## F2 Hg1 Na1 (R-3m, #166)
r2SCAN+D3(BJ) results
remark: doubtful: it includes the strain energy of another functional's geometry
formation energy: -1.94 eV atom⁻¹

## ordered GaP0.75As0.25 (P-4m2, #115)
GGA-PBE results
formation energy: -0.39 eV atom⁻¹

## Al1 Cu1 Pt2 (I-4m2, #119)
AM05 results
formation energy: -0.55 eV atom⁻¹

## C1 N2 Nb2 Zr1 (I4/mmm, #139)
PET-MAD-S 1.6 (machine-learned potential) results
formation energy: -1.18 eV atom⁻¹

## Ga1 Ni2 Ta1 (Fm-3m, #225)
DFT-LDA results
formation energy: -0.41 eV atom⁻¹

## N2 Ta1 W1 (P3m1, #156)
GGA-PBEsol results
formation energy: -0.49 eV atom⁻¹

## AlWCN (P3m1)
LAK results
formation energy: -0.30 eV atom⁻¹

## Al1 Ir1 Ti2 (P4/mmm, #123)
r²SCAN results
formation energy: -0.63 eV atom⁻¹